Calculations on a single Ir adatom on Ta(110) with r2SCAN+rVV10 yield a shortest adatom–Ta bond length at the saddle point of the hop with the lowest activation energy of 2.40 Å, a height h at the TS of the most favorable hop, above the top atom of the clean surface of 1.80 Å, an atoms-in-molecules (AIM) charge at the saddle point of the minimum-barrier hop of -1.15 e and an adatom spin moment magnitude (Hirshfeld) at the lowest-barrier hopping saddle point of 0.00 μ_B.